Calculated properties

HSE06 predicts that the point defect Clᵢ in t-tellurium (remark: an unsure finite-size correction; a lower state may be missing; spin-orbit coupling matters here, and is left out; this method missed its lab check) has a (+/-) defect level above the top of the valence band of 0.49 eV and a (+/-) defect level below the bottom of the conduction band of 0.23 eV.

PBE0-D3(BJ)//ωB97X-D3(BJ) gives Si(OCH₃)₄ + SiH₂Cl₂ → SiCl(OCH₃)₃ + SiH₂ClOCH₃ (gas-phase ligand exchange) (remark: not checked against measurements) a ΔHr(T = 298 K) of -4.9 kJ/mol.